Relaxed structures from a DFT study of F on C's site at the threading edge (a-type) dislocation in SiC (P63mc)

They can include metastable forms and reference structures, such as a clean host or a free molecule. Learned potentials proposed many of the starting structures, and made any amorphous part.

The defect in the perfect supercell (C239FSi240, charge +3), relaxed in r2SCAN:
480
Lattice="15.3883 -15.992 0 15.3883 15.992 0 0 0 10.0766" pbc="T T T"
Si 13.828 -13.309 0.009
Si 15.379 -10.624 -0.001
Si 18.475 -10.624 -0.001
Si 7.696 -7.999 -0.001
Si 6.167 -5.342 0.001
Si 9.24 -5.334 -0.001
Si 24.614 -5.334 -0.001
Si 4.66 -2.703 0.007
Si 7.715 -2.676 0.001
Si 10.782 -2.668 -0.001
Si 23.073 -2.667 -0.001
Si 26.139 -2.676 0.001
Si 6.215 -0.015 0.006
Si 9.253 -0.004 0
Si 12.319 -0.001 -0.001
Si 15.39 0 -0.001
Si 18.464 0 -0.001
Si 21.536 -0.001 -0.001
Si 24.602 -0.003 0
Si 27.639 -0.015 0.006
Si 4.638 2.683 0.009
Si 7.708 2.672 0
Si 10.78 2.666 -0.001
Si 13.853 2.664 -0.001
Si 16.927 2.664 -0.001
Si 20.002 2.665 -0.001
Si 23.075 2.666 -0.001
Si 26.146 2.672 0
Si 12.313 5.329 -0.001
Si 15.389 5.327 -0.001
Si 18.465 5.327 -0.001
Si 21.541 5.329 -0.001
Si 10.77 7.993 -0.001
Si 13.849 7.99 0
Si 16.927 7.988 0
Si 20.006 7.99 0
Si 15.387 10.648 0.002
Si 18.467 10.648 0.002
Si 12.299 10.65 0.001
Si 13.806 13.289 0.007
Si 16.927 13.301 0.015
Si 16.927 -13.121 0.054
Si 3.373 -0.162 0.111
Si 30.481 -0.162 0.111
C 13.842 -13.324 1.885
C 16.927 -13.337 1.875
C 12.308 -10.66 1.886
C 15.386 -10.66 1.884
C 18.469 -10.66 1.884
C 7.694 -7.997 1.887
C 10.771 -7.996 1.887
C 13.848 -7.996 1.886
C 16.927 -7.995 1.886
C 20.006 -7.996 1.886
C 6.157 -5.334 1.888
C 9.234 -5.332 1.888
C 12.311 -5.331 1.887
C 15.388 -5.331 1.887
C 18.466 -5.331 1.887
C 21.543 -5.331 1.887
C 24.62 -5.332 1.888
C 4.621 -2.67 1.89
C 7.698 -2.667 1.889
C 10.774 -2.666 1.888
C 13.851 -2.665 1.887
C 16.927 -2.665 1.887
C 20.004 -2.665 1.887
C 23.08 -2.666 1.888
C 26.156 -2.667 1.889
C 0.001 0.001 1.891
C 3.076 0.001 1.891
C 6.164 -0.001 1.889
C 9.238 0 1.887
C 12.313 0 1.887
C 15.389 0 1.887
C 18.465 0 1.887
C 21.541 0 1.887
C 24.616 0 1.887
C 27.691 -0.001 1.889
C 4.624 2.668 1.884
C 7.698 2.666 1.886
C 10.774 2.666 1.887
C 13.851 2.665 1.887
C 16.927 2.665 1.887
C 20.004 2.665 1.887
C 23.08 2.666 1.887
C 26.156 2.666 1.887
C 6.158 5.331 1.886
C 9.235 5.331 1.887
C 12.312 5.331 1.887
C 15.389 5.33 1.887
C 18.466 5.33 1.887
C 21.543 5.331 1.887
C 24.619 5.331 1.887
C 7.695 7.996 1.887
C 10.772 7.995 1.887
C 13.85 7.995 1.887
C 16.927 7.995 1.887
C 20.005 7.995 1.887
C 12.309 10.658 1.888
C 15.388 10.659 1.888
C 18.467 10.659 1.888
C 13.845 13.322 1.89
C 16.927 13.32 1.888
Si 15.365 -14.197 2.51
Si 13.838 -11.535 2.519
Si 16.927 -11.514 2.519
Si 9.232 -8.884 2.519
Si 12.307 -8.877 2.518
Si 15.386 -8.868 2.518
Si 18.469 -8.868 2.518
Si 21.547 -8.877 2.518
Si 7.7 -6.225 2.52
Si 10.775 -6.219 2.519
Si 13.85 -6.213 2.518
Si 16.927 -6.211 2.518
Si 20.004 -6.213 2.518
Si 23.08 -6.219 2.519
Si 6.174 -3.568 2.523
Si 9.244 -3.559 2.52
Si 12.316 -3.553 2.519
Si 15.39 -3.551 2.519
Si 18.465 -3.551 2.519
Si 21.538 -3.553 2.519
Si 24.61 -3.559 2.52
Si 1.539 -0.919 2.512
Si 4.663 -0.914 2.539
Si 7.718 -0.896 2.523
Si 10.783 -0.89 2.52
Si 13.854 -0.888 2.519
Si 16.927 -0.888 2.519
Si 20 -0.888 2.519
Si 23.071 -0.89 2.52
Si 26.137 -0.896 2.523
Si 29.191 -0.913 2.539
Si 3.101 1.795 2.51
Si 6.175 1.781 2.521
Si 9.245 1.777 2.519
Si 12.317 1.776 2.519
Si 15.39 1.776 2.519
Si 18.464 1.776 2.519
Si 21.538 1.776 2.519
Si 24.609 1.777 2.519
Si 27.679 1.781 2.521
Si 7.703 4.447 2.519
Si 10.777 4.442 2.519
Si 13.852 4.44 2.519
Si 16.927 4.439 2.519
Si 20.003 4.44 2.519
Si 23.077 4.442 2.519
Si 26.151 4.447 2.519
Si 4.628 4.457 2.519
Si 9.235 7.108 2.519
Si 12.311 7.104 2.519
Si 15.388 7.102 2.519
Si 18.466 7.102 2.519
Si 21.544 7.104 2.519
Si 10.766 9.767 2.52
Si 13.845 9.763 2.52
Si 16.927 9.762 2.521
Si 20.009 9.763 2.52
Si 12.292 12.424 2.523
Si 15.381 12.419 2.523
Si 18.473 12.419 2.523
C 15.387 -14.213 4.399
C 13.848 -11.549 4.411
C 16.927 -11.542 4.407
C 9.233 -8.884 4.413
C 12.31 -8.884 4.412
C 15.388 -8.883 4.411
C 18.466 -8.883 4.411
C 21.544 -8.884 4.412
C 7.695 -6.22 4.413
C 10.772 -6.219 4.413
C 13.85 -6.219 4.412
C 16.927 -6.219 4.412
C 20.005 -6.219 4.412
C 23.082 -6.219 4.413
C 6.158 -3.555 4.415
C 9.235 -3.555 4.414
C 12.312 -3.554 4.413
C 15.389 -3.554 4.413
C 18.466 -3.554 4.413
C 21.543 -3.554 4.413
C 24.619 -3.555 4.414
C 1.539 -0.889 4.401
C 4.624 -0.891 4.42
C 7.698 -0.89 4.415
C 10.774 -0.889 4.413
C 13.851 -0.889 4.413
C 16.927 -0.889 4.413
C 20.004 -0.889 4.413
C 23.08 -0.889 4.413
C 26.156 -0.89 4.415
C 29.23 -0.892 4.42
C 3.079 1.779 4.399
C 6.158 1.777 4.412
C 9.235 1.776 4.413
C 12.312 1.776 4.413
C 15.389 1.776 4.413
C 18.466 1.776 4.413
C 21.542 1.776 4.413
C 24.619 1.776 4.413
C 27.696 1.777 4.413
C 4.618 4.443 4.411
C 7.696 4.443 4.412
C 10.773 4.442 4.413
C 13.85 4.442 4.413
C 16.927 4.442 4.413
C 20.004 4.442 4.413
C 23.081 4.442 4.413
C 26.158 4.443 4.412
C 9.234 7.108 4.413
C 12.311 7.107 4.413
C 15.388 7.107 4.413
C 18.466 7.107 4.413
C 21.543 7.107 4.413
C 10.771 9.772 4.413
C 13.849 9.773 4.414
C 16.927 9.772 4.414
C 20.005 9.773 4.414
C 12.308 12.437 4.415
C 15.388 12.438 4.415
C 18.467 12.438 4.415
Si 13.833 -13.317 5.029
Si 16.927 -13.306 4.986
Si 12.3 -10.654 5.035
Si 15.378 -10.647 5.032
Si 18.476 -10.647 5.032
Si 10.768 -7.994 5.037
Si 13.845 -7.989 5.036
Si 16.927 -7.987 5.036
Si 20.009 -7.989 5.035
Si 6.159 -5.34 5.037
Si 9.236 -5.333 5.037
Si 12.311 -5.329 5.037
Si 15.388 -5.326 5.037
Si 18.466 -5.326 5.037
Si 21.543 -5.329 5.037
Si 24.619 -5.333 5.037
Si 4.624 -2.683 5.038
Si 7.704 -2.67 5.038
Si 10.778 -2.666 5.037
Si 13.852 -2.664 5.037
Si 16.927 -2.663 5.037
Si 20.002 -2.664 5.037
Si 23.076 -2.666 5.037
Si 26.15 -2.67 5.038
Si 3.09 -0.004 4.99
Si 6.177 0.004 5.037
Si 9.246 0.001 5.037
Si 12.317 0 5.037
Si 15.39 0 5.037
Si 18.464 0 5.037
Si 21.538 0 5.037
Si 24.609 0.001 5.037
Si 27.677 0.004 5.037
Si 30.764 -0.004 4.99
Si 4.633 2.675 5.029
Si 7.709 2.671 5.035
Si 10.78 2.667 5.037
Si 13.853 2.664 5.037
Si 16.927 2.664 5.037
Si 20.001 2.664 5.037
Si 23.074 2.667 5.037
Si 26.146 2.671 5.036
Si 6.166 5.338 5.035
Si 9.241 5.333 5.037
Si 12.315 5.329 5.037
Si 15.39 5.327 5.037
Si 18.465 5.327 5.037
Si 21.54 5.329 5.037
Si 24.614 5.333 5.037
Si 7.698 7.998 5.037
Si 10.774 7.993 5.037
Si 13.85 7.989 5.037
Si 16.927 7.987 5.037
Si 20.005 7.989 5.037
Si 23.081 7.993 5.037
Si 15.387 10.647 5.037
Si 18.467 10.647 5.037
Si 12.307 10.652 5.037
Si 13.842 13.309 5.038
Si 16.927 13.31 5.031
C 13.847 -13.327 6.925
C 16.927 -13.312 6.914
C 12.309 -10.661 6.924
C 15.389 -10.661 6.922
C 18.465 -10.661 6.922
C 7.694 -7.996 6.926
C 10.772 -7.996 6.925
C 13.85 -7.996 6.924
C 16.927 -7.996 6.924
C 20.005 -7.996 6.924
C 6.156 -5.33 6.926
C 9.234 -5.331 6.926
C 12.312 -5.331 6.925
C 15.389 -5.331 6.925
C 18.466 -5.331 6.925
C 21.543 -5.331 6.925
C 24.62 -5.331 6.926
C 4.617 -2.663 6.927
C 7.697 -2.666 6.926
C 10.774 -2.666 6.926
C 13.85 -2.666 6.925
C 16.927 -2.666 6.925
C 20.004 -2.666 6.925
C 23.081 -2.666 6.926
C 26.158 -2.666 6.926
C 3.083 0.001 6.928
C 6.157 -0.001 6.926
C 9.236 -0.001 6.925
C 12.312 -0.001 6.925
C 15.389 0 6.925
C 18.465 0 6.925
C 21.542 -0.001 6.925
C 24.619 -0.001 6.925
C 27.697 -0.001 6.926
C 30.771 0.001 6.928
C 4.619 2.665 6.925
C 7.697 2.666 6.925
C 10.774 2.665 6.925
C 13.85 2.665 6.925
C 16.927 2.665 6.926
C 20.004 2.665 6.926
C 23.081 2.665 6.925
C 26.158 2.666 6.925
C 6.157 5.331 6.924
C 9.234 5.331 6.925
C 12.312 5.331 6.925
C 15.389 5.33 6.926
C 18.466 5.33 6.926
C 21.543 5.331 6.926
C 24.62 5.331 6.925
C 7.694 7.996 6.925
C 10.772 7.996 6.926
C 13.85 7.996 6.926
C 16.927 7.996 6.926
C 20.005 7.996 6.926
C 12.31 10.662 6.926
C 15.388 10.662 6.926
C 18.466 10.662 6.926
C 13.849 13.329 6.927
C 16.927 13.329 6.929
Si 1.539 0.901 7.221
Si 15.368 -12.421 7.54
Si 18.486 -12.421 7.54
Si 3.082 -1.796 7.539
Si 4.642 0.898 7.539
Si 29.212 0.898 7.539
Si 15.384 14.196 7.539
Si 12.293 -12.429 7.553
Si 10.764 -9.768 7.556
Si 13.841 -9.763 7.552
Si 16.927 -9.761 7.551
Si 20.014 -9.763 7.552
Si 9.232 -7.108 7.557
Si 12.308 -7.104 7.556
Si 15.387 -7.101 7.555
Si 18.467 -7.101 7.555
Si 21.546 -7.104 7.556
Si 4.62 -4.455 7.552
Si 7.7 -4.447 7.557
Si 10.775 -4.442 7.557
Si 13.851 -4.44 7.557
Si 16.927 -4.439 7.556
Si 20.004 -4.44 7.557
Si 23.079 -4.442 7.557
Si 26.155 -4.447 7.557
Si 6.169 -1.783 7.553
Si 9.243 -1.778 7.556
Si 12.316 -1.776 7.557
Si 15.39 -1.776 7.557
Si 18.465 -1.776 7.557
Si 21.539 -1.776 7.557
Si 24.612 -1.778 7.557
Si 27.685 -1.783 7.553
Si 7.711 0.892 7.552
Si 10.781 0.89 7.556
Si 13.854 0.889 7.557
Si 16.927 0.888 7.557
Si 20.001 0.889 7.557
Si 23.073 0.89 7.556
Si 26.143 0.892 7.552
Si 6.173 3.563 7.553
Si 9.244 3.557 7.556
Si 12.316 3.554 7.557
Si 15.39 3.552 7.557
Si 18.464 3.552 7.557
Si 21.538 3.554 7.557
Si 24.61 3.557 7.556
Si 7.702 6.224 7.556
Si 10.777 6.219 7.557
Si 13.851 6.215 7.557
Si 16.927 6.214 7.557
Si 20.003 6.215 7.557
Si 23.078 6.219 7.557
Si 9.234 8.884 7.557
Si 12.311 8.879 7.556
Si 15.388 8.875 7.557
Si 18.466 8.875 7.557
Si 21.544 8.879 7.556
Si 13.846 11.537 7.552
Si 16.927 11.532 7.555
C 12.31 -12.439 9.449
C 15.384 -12.444 9.441
C 18.47 -12.444 9.441
C 10.77 -9.773 9.45
C 13.845 -9.773 9.447
C 16.927 -9.772 9.448
C 20.009 -9.773 9.447
C 15.388 -7.107 9.45
C 18.467 -7.107 9.45
C 4.615 -4.448 9.449
C 3.068 -1.776 9.442
C 4.626 0.896 9.442
C 7.705 0.893 9.448
C 26.15 0.893 9.448
C 29.228 0.896 9.443
C 6.156 3.553 9.449
C 7.696 6.218 9.45
C 13.851 11.544 9.449
C 15.398 14.216 9.442
C 9.233 -7.109 9.451
C 12.31 -7.108 9.45
C 21.544 -7.108 9.45
C 7.696 -4.444 9.452
C 10.773 -4.443 9.451
C 13.85 -4.442 9.451
C 16.927 -4.442 9.451
C 20.005 -4.442 9.451
C 23.081 -4.443 9.451
C 26.158 -4.445 9.451
C 6.162 -1.779 9.451
C 9.237 -1.777 9.451
C 12.312 -1.777 9.451
C 15.389 -1.777 9.451
C 18.465 -1.777 9.451
C 21.542 -1.777 9.451
C 24.617 -1.777 9.451
C 27.692 -1.779 9.451
C 10.775 0.89 9.451
C 13.851 0.889 9.451
C 16.927 0.889 9.451
C 20.003 0.889 9.451
C 23.079 0.89 9.451
F 1.538 1.091 9.476
C 9.235 3.555 9.45
C 12.312 3.554 9.451
C 15.389 3.554 9.451
C 18.466 3.554 9.451
C 21.542 3.554 9.451
C 24.619 3.555 9.45
C 10.773 6.219 9.451
C 13.851 6.219 9.451
C 16.927 6.219 9.451
C 20.004 6.219 9.451
C 23.081 6.219 9.451
C 9.233 8.883 9.451
C 12.311 8.883 9.451
C 15.389 8.885 9.451
C 18.465 8.885 9.451
C 21.543 8.883 9.451
C 16.927 11.553 9.451
Si 12.302 -10.653 10.075
Si 10.771 -7.994 10.075
Si 13.847 -7.985 10.075
Si 16.927 -7.98 10.075
Si 20.007 -7.985 10.075
Si 12.314 -5.328 10.075
Si 15.389 -5.324 10.075
Si 18.465 -5.324 10.075
Si 21.541 -5.328 10.075
Si 13.853 -2.664 10.075
Si 16.927 -2.663 10.075
Si 20.001 -2.664 10.075
Si 6.164 5.339 10.075
Si 9.239 5.333 10.075
Si 24.616 5.333 10.075
Si 7.695 7.998 10.075

The defect in the perfect supercell (C239FSi240, net moment 1 μB), relaxed in r2SCAN:
480
Lattice="15.3883 -15.992 0 15.3883 15.992 0 0 0 10.0766" pbc="T T T"
Si 15.423 -10.714 0.004
Si 18.494 -10.639 0.005
Si 7.692 -7.988 -0.001
Si 10.774 -8.001 0
Si 13.86 -8.017 0.001
Si 16.929 -8.005 0.002
Si 20.014 -7.986 0.001
Si 6.146 -5.309 0
Si 9.232 -5.33 0
Si 12.314 -5.34 0
Si 15.388 -5.338 0
Si 18.463 -5.334 0
Si 7.692 -2.66 0.002
Si 10.774 -2.669 0.001
Si 13.85 -2.67 0
Si 16.924 -2.668 -0.001
Si 4.591 -2.608 0.004
Si 30.516 -0.148 0.011
Si 6.193 0.011 0.005
Si 9.252 0.001 0.002
Si 12.319 -0.001 0
Si 15.39 -0.001 -0.001
Si 4.681 2.7 -0.001
Si 7.723 2.672 0.002
Si 10.787 2.667 0
Si 13.857 2.666 -0.001
Si 6.177 5.347 0.002
Si 9.244 5.333 0
Si 7.699 8.001 -0.001
Si 17.13 -13.371 0.074
Si 3.143 0.197 0.073
C 15.385 15.992 1.843
C 13.848 -13.334 1.879
C 16.954 -13.315 1.937
C 12.313 -10.668 1.888
C 15.396 -10.674 1.89
C 18.479 -10.656 1.893
C 7.692 -7.992 1.888
C 10.773 -7.999 1.888
C 13.853 -8.006 1.889
C 16.929 -8.001 1.891
C 20.009 -7.992 1.89
C 6.152 -5.322 1.889
C 9.233 -5.33 1.889
C 12.312 -5.336 1.889
C 15.388 -5.336 1.889
C 18.463 -5.333 1.889
C 21.541 -5.33 1.887
C 24.616 -5.333 1.885
C 4.612 -2.651 1.89
C 7.695 -2.662 1.891
C 10.774 -2.668 1.89
C 13.85 -2.669 1.889
C 16.924 -2.668 1.888
C 19.999 -2.666 1.887
C 23.073 -2.666 1.885
C 26.146 -2.671 1.881
C 3.103 0.017 1.937
C 6.17 0.006 1.893
C 9.244 0 1.891
C 12.317 -0.001 1.889
C 15.39 -0.001 1.888
C 18.463 0 1.887
C 21.535 0.001 1.885
C 24.607 -0.001 1.883
C 27.675 -0.006 1.877
C 4.638 2.676 1.889
C 7.71 2.669 1.89
C 10.782 2.666 1.889
C 13.855 2.666 1.888
C 16.929 2.667 1.887
C 20.003 2.668 1.886
C 23.079 2.667 1.885
C 26.157 2.663 1.882
C 6.168 5.337 1.89
C 9.241 5.332 1.888
C 12.316 5.332 1.887
C 15.392 5.334 1.887
C 18.467 5.335 1.887
C 21.543 5.335 1.887
C 24.621 5.331 1.887
C 7.697 7.998 1.888
C 10.772 7.994 1.886
C 13.851 7.998 1.885
C 16.928 8.001 1.886
C 20.004 8.003 1.887
C 12.302 10.656 1.883
C 15.385 10.665 1.882
C 18.463 10.671 1.887
C 13.831 13.314 1.877
C 16.92 13.332 1.878
Si 15.393 -14.204 2.499
Si 13.854 -11.556 2.518
Si 16.939 -11.539 2.534
Si 9.232 -8.883 2.518
Si 12.312 -8.89 2.519
Si 15.392 -8.894 2.521
Si 18.472 -8.882 2.523
Si 21.548 -8.88 2.521
Si 7.691 -6.214 2.519
Si 10.771 -6.222 2.52
Si 13.85 -6.227 2.52
Si 16.926 -6.224 2.521
Si 20.003 -6.218 2.52
Si 23.079 -6.219 2.518
Si 9.233 -3.553 2.521
Si 12.312 -3.559 2.52
Si 15.387 -3.559 2.52
Si 18.462 -3.556 2.519
Si 21.536 -3.555 2.518
Si 24.609 -3.557 2.516
Si 6.152 -3.545 2.521
Si 1.551 -0.888 2.498
Si 4.634 -0.883 2.534
Si 7.704 -0.885 2.524
Si 10.779 -0.89 2.521
Si 13.853 -0.892 2.52
Si 16.926 -0.891 2.519
Si 19.999 -0.889 2.518
Si 23.071 -0.89 2.516
Si 26.14 -0.895 2.515
Si 29.209 -0.903 2.504
Si 6.172 1.783 2.524
Si 9.245 1.777 2.522
Si 12.318 1.776 2.52
Si 15.392 1.776 2.519
Si 18.465 1.777 2.518
Si 21.54 1.778 2.517
Si 24.616 1.776 2.515
Si 27.694 1.773 2.513
Si 7.704 4.445 2.521
Si 10.779 4.443 2.519
Si 13.854 4.443 2.518
Si 16.929 4.444 2.518
Si 20.004 4.445 2.518
Si 23.081 4.444 2.517
Si 26.16 4.441 2.517
Si 4.63 4.45 2.524
Si 9.235 7.108 2.519
Si 12.312 7.108 2.517
Si 15.39 7.111 2.517
Si 18.466 7.112 2.518
Si 21.542 7.112 2.518
Si 10.765 9.769 2.516
Si 13.846 9.774 2.515
Si 16.926 9.779 2.516
Si 20.002 9.78 2.519
Si 12.293 12.43 2.515
Si 15.382 12.44 2.513
Si 18.464 12.448 2.518
Si 3.106 1.792 2.553
C 15.379 -14.211 4.385
C 13.852 -11.554 4.414
C 16.936 -11.541 4.419
C 9.231 -8.884 4.413
C 12.31 -8.889 4.414
C 15.39 -8.893 4.418
C 18.47 -8.882 4.417
C 21.547 -8.881 4.415
C 7.691 -6.215 4.415
C 10.771 -6.221 4.415
C 13.849 -6.226 4.415
C 16.926 -6.224 4.415
C 20.003 -6.218 4.414
C 23.078 -6.219 4.412
C 9.233 -3.553 4.416
C 12.311 -3.558 4.415
C 15.387 -3.559 4.415
C 18.462 -3.557 4.413
C 21.537 -3.555 4.412
C 24.61 -3.557 4.409
C 6.152 -3.547 4.418
C 1.537 -0.896 4.384
C 4.63 -0.884 4.419
C 7.703 -0.886 4.417
C 10.778 -0.891 4.415
C 13.853 -0.892 4.414
C 16.926 -0.891 4.413
C 20 -0.89 4.412
C 23.072 -0.89 4.41
C 26.145 -0.894 4.406
C 29.22 -0.896 4.38
C 3.111 1.796 4.423
C 6.17 1.781 4.418
C 9.244 1.777 4.416
C 12.318 1.776 4.414
C 15.392 1.776 4.413
C 18.466 1.777 4.413
C 21.541 1.777 4.411
C 24.616 1.776 4.41
C 27.695 1.773 4.408
C 4.627 4.45 4.418
C 7.702 4.444 4.415
C 10.778 4.443 4.414
C 13.854 4.443 4.413
C 16.929 4.444 4.413
C 20.004 4.444 4.412
C 23.081 4.443 4.412
C 26.159 4.44 4.412
C 9.234 7.108 4.413
C 12.312 7.108 4.412
C 15.389 7.11 4.412
C 18.466 7.111 4.412
C 21.542 7.111 4.413
C 10.765 9.77 4.41
C 13.846 9.774 4.41
C 16.925 9.778 4.411
C 20.002 9.778 4.413
C 12.297 12.432 4.406
C 15.382 12.441 4.407
C 18.464 12.446 4.414
Si 13.85 -13.331 5.029
Si 16.937 -13.339 5.022
Si 12.312 -10.665 5.037
Si 15.394 -10.671 5.046
Si 18.474 -10.659 5.042
Si 7.692 -7.993 5.037
Si 10.772 -7.998 5.038
Si 13.851 -8.004 5.04
Si 16.928 -8.001 5.04
Si 20.007 -7.994 5.039
Si 6.152 -5.324 5.04
Si 9.232 -5.33 5.039
Si 12.311 -5.335 5.039
Si 15.387 -5.336 5.039
Si 18.463 -5.333 5.038
Si 21.54 -5.331 5.037
Si 24.615 -5.333 5.034
Si 4.614 -2.654 5.046
Si 7.695 -2.662 5.04
Si 10.774 -2.667 5.039
Si 13.85 -2.669 5.039
Si 16.925 -2.668 5.038
Si 19.999 -2.667 5.036
Si 23.073 -2.667 5.034
Si 26.147 -2.67 5.031
Si 3.073 0.015 5.022
Si 6.165 0.004 5.042
Si 9.242 0 5.04
Si 12.316 -0.002 5.039
Si 15.39 -0.002 5.038
Si 18.463 -0.001 5.037
Si 21.536 0 5.035
Si 24.609 -0.002 5.032
Si 27.685 -0.006 5.021
Si 30.771 -0.002 4.989
Si 4.638 2.676 5.044
Si 7.707 2.667 5.04
Si 10.78 2.665 5.039
Si 13.854 2.665 5.037
Si 16.928 2.666 5.037
Si 20.003 2.667 5.036
Si 23.079 2.666 5.035
Si 26.156 2.663 5.033
Si 6.164 5.336 5.04
Si 9.239 5.331 5.038
Si 12.315 5.331 5.037
Si 15.391 5.333 5.036
Si 18.466 5.334 5.036
Si 21.543 5.334 5.036
Si 24.62 5.331 5.036
Si 7.695 7.997 5.037
Si 10.771 7.994 5.035
Si 13.85 7.997 5.035
Si 16.927 8.001 5.035
Si 20.004 8.001 5.037
Si 12.303 10.657 5.032
Si 15.385 10.664 5.033
Si 18.464 10.668 5.036
Si 13.836 13.322 5.021
Si 16.924 13.332 5.029
C 13.855 -13.338 6.927
C 16.941 -13.286 6.927
C 12.313 -10.668 6.926
C 15.393 -10.678 6.939
C 18.479 -10.657 6.929
C 7.692 -7.992 6.927
C 10.772 -7.999 6.927
C 13.851 -8.006 6.93
C 16.929 -8.003 6.929
C 20.008 -7.993 6.927
C 6.151 -5.322 6.929
C 9.232 -5.33 6.928
C 12.311 -5.336 6.928
C 15.387 -5.337 6.928
C 18.463 -5.334 6.927
C 21.54 -5.33 6.925
C 24.614 -5.333 6.923
C 4.607 -2.652 6.939
C 7.693 -2.661 6.93
C 10.774 -2.668 6.928
C 13.85 -2.669 6.927
C 16.924 -2.668 6.926
C 19.998 -2.667 6.925
C 23.072 -2.667 6.922
C 26.143 -2.672 6.919
C 3.121 -0.008 6.927
C 6.169 0.008 6.929
C 9.243 0 6.928
C 12.317 -0.002 6.927
C 15.39 -0.001 6.926
C 18.463 0 6.925
C 21.535 0 6.923
C 24.605 -0.003 6.919
C 27.672 -0.011 6.909
C 30.703 -0.041 6.869
C 4.635 2.674 6.931
C 7.708 2.668 6.928
C 10.782 2.666 6.927
C 13.855 2.666 6.926
C 16.929 2.667 6.925
C 20.003 2.667 6.925
C 23.079 2.667 6.924
C 26.157 2.663 6.923
C 6.166 5.337 6.928
C 9.24 5.332 6.926
C 12.316 5.332 6.925
C 15.392 5.333 6.925
C 18.467 5.335 6.925
C 21.543 5.334 6.925
C 24.62 5.331 6.925
C 7.696 7.998 6.925
C 10.771 7.994 6.924
C 13.851 7.998 6.924
C 16.928 8.001 6.924
C 20.004 8.002 6.926
C 12.3 10.654 6.919
C 15.385 10.665 6.922
C 18.463 10.67 6.925
C 13.825 13.313 6.909
C 16.92 13.34 6.926
Si 1.517 0.876 7.006
Si 27.679 -1.786 7.545
Si 26.139 0.885 7.545
Si 29.203 0.872 7.537
Si 13.836 11.539 7.545
Si 15.356 14.196 7.537
Si 15.403 -12.459 7.579
Si 12.313 -12.445 7.554
Si 18.491 -12.427 7.565
Si 10.774 -9.777 7.557
Si 13.856 -9.786 7.561
Si 16.934 -9.783 7.562
Si 20.015 -9.767 7.56
Si 9.233 -7.107 7.558
Si 12.313 -7.115 7.559
Si 15.39 -7.115 7.559
Si 18.466 -7.111 7.559
Si 21.545 -7.105 7.557
Si 4.611 -4.428 7.56
Si 7.693 -4.438 7.559
Si 10.773 -4.445 7.559
Si 13.85 -4.447 7.559
Si 16.925 -4.446 7.558
Si 20 -4.444 7.557
Si 23.076 -4.443 7.555
Si 26.15 -4.448 7.552
Si 3.068 -1.753 7.579
Si 6.154 -1.767 7.562
Si 9.236 -1.776 7.56
Si 12.313 -1.779 7.559
Si 15.387 -1.779 7.558
Si 18.461 -1.778 7.557
Si 21.535 -1.777 7.555
Si 24.607 -1.779 7.552
Si 4.641 0.903 7.566
Si 7.709 0.892 7.56
Si 10.781 0.889 7.559
Si 13.854 0.888 7.558
Si 16.926 0.889 7.557
Si 19.999 0.89 7.556
Si 23.07 0.889 7.553
Si 6.176 3.563 7.561
Si 9.246 3.556 7.559
Si 12.318 3.555 7.557
Si 15.392 3.556 7.557
Si 18.466 3.557 7.556
Si 21.541 3.557 7.555
Si 24.619 3.555 7.554
Si 7.703 6.223 7.558
Si 10.777 6.219 7.556
Si 13.854 6.221 7.556
Si 16.929 6.224 7.556
Si 20.005 6.225 7.556
Si 23.082 6.223 7.556
Si 9.233 8.884 7.555
Si 12.308 8.88 7.553
Si 15.389 8.888 7.554
Si 18.465 8.893 7.556
Si 21.541 8.893 7.558
Si 16.924 11.559 7.553
F 0.914 0.534 9.166
C 12.324 -12.45 9.448
C 26.149 -4.45 9.447
C 23.077 -4.441 9.449
C 21.533 -1.776 9.45
C 24.603 -1.779 9.447
C 27.667 -1.793 9.443
C 23.063 0.891 9.448
C 26.116 0.887 9.44
C 29.138 0.864 9.441
C 24.62 3.556 9.449
C 9.235 8.885 9.45
C 12.306 8.874 9.448
C 15.391 8.89 9.448
C 13.827 11.518 9.44
C 16.925 11.572 9.448
C 15.318 14.145 9.441
C 15.469 -12.54 9.473
C 18.548 -12.39 9.45
C 10.778 -9.779 9.452
C 13.872 -9.807 9.456
C 16.939 -9.785 9.456
C 20.028 -9.754 9.454
C 9.235 -7.108 9.453
C 12.319 -7.121 9.454
C 15.391 -7.117 9.454
C 18.467 -7.111 9.454
C 21.549 -7.101 9.452
C 4.601 -4.404 9.455
C 7.693 -4.436 9.454
C 10.774 -4.447 9.454
C 13.85 -4.448 9.453
C 16.925 -4.446 9.453
C 20 -4.443 9.452
C 6.155 -1.762 9.456
C 9.236 -1.777 9.455
C 12.313 -1.779 9.453
C 15.387 -1.779 9.452
C 18.461 -1.777 9.451
C 3.032 -1.656 9.472
C 4.702 0.933 9.451
C 7.727 0.895 9.455
C 10.787 0.889 9.453
C 13.855 0.889 9.452
C 16.926 0.89 9.451
C 19.997 0.891 9.45
C 6.204 3.578 9.453
C 9.255 3.558 9.453
C 12.322 3.556 9.452
C 15.393 3.557 9.451
C 18.467 3.559 9.451
C 21.542 3.559 9.45
C 7.711 6.229 9.452
C 10.779 6.218 9.451
C 13.855 6.222 9.45
C 16.93 6.225 9.45
C 20.005 6.227 9.451
C 23.082 6.225 9.451
C 18.465 8.898 9.451
C 21.539 8.9 9.453
Si 13.864 -13.351 10.074
Si 12.319 -10.673 10.075
Si 21.541 -5.328 10.075
Si 24.613 -5.334 10.073
Si 19.997 -2.666 10.075
Si 23.07 -2.667 10.073
Si 26.135 -2.677 10.069
Si 18.461 0 10.075
Si 21.531 0.001 10.073
Si 24.592 -0.002 10.071
Si 27.621 -0.015 10.068
Si 16.929 2.667 10.075
Si 20.003 2.669 10.074
Si 23.078 2.668 10.073
Si 26.158 2.664 10.07
Si 12.318 5.332 10.075
Si 15.393 5.334 10.074
Si 18.468 5.336 10.074
Si 21.543 5.336 10.074
Si 24.622 5.333 10.074
Si 10.771 7.991 10.074
Si 13.851 7.998 10.073
Si 16.929 8.003 10.074
Si 20.003 8.006 10.075
Si 12.294 10.643 10.071
Si 15.386 10.666 10.07
Si 18.462 10.679 10.075
Si 13.797 13.271 10.068
Si 16.914 13.355 10.074
